Computed values

| crystal | symmetry | theory | remark | hole mass (harmonic mean over directions) [m_e] |
|---|---|---|---|---|
| Al6P4SbAs | Cm | LAK | doubtful | 0.476 |